Simulation summary

Task: estimate the PBE0 result for rhombohedral silver bismuth selenide.
Answer: theoretical lowest direct bandgap 1.866 eV

Q: What does vdW-DF give for MgSn2ZnO4 [Pm]?
A: The theoretical lowest direct bandgap is 1.844 eV.

When unstrained BaO (NaCl type, Fm-3m) is measured, the smallest direct gap is 3.98 eV (single crystal, 2 K, direct gap at X point).
Q: What does GW (G0W0 from PBEsol) give for NiAs-type barium oxide (-1% biaxial strain in the (0001) plane)?
A: The theoretical lowest direct bandgap is 3.759 eV.

Q: What does r2SCAN give for ordered Hg0.25Zn0.75S [Pm] (+1% biaxial strain in the (010) plane)?
A: The theoretical lowest direct bandgap is 1.466 eV.

Task: estimate the PBE+D3 result for LuGaAl2O6 [R3] (+1.2% biaxial strain in the (10-10) plane).
Answer: theoretical lowest direct bandgap 3.557 eV

Q: What does HSE06@PBE give for a sheet of MoS2?
A: The theoretical lowest direct bandgap is 2.324 eV.

Measurements on unstrained SrTiO3 (cubic perovskite, Pm-3m) find a smallest direct gap of 3.75 eV.
Task: estimate the r2SCANh result for cubic strontium titanate (+0.5% biaxial strain in the (001) plane).
Answer: theoretical lowest direct bandgap 3.283 eV

Task: estimate the LAK result for CaSnHfTiO6 [F-43m] (on the lattice of SrSnHfTiO6).
Answer: theoretical lowest direct bandgap 3.073 eV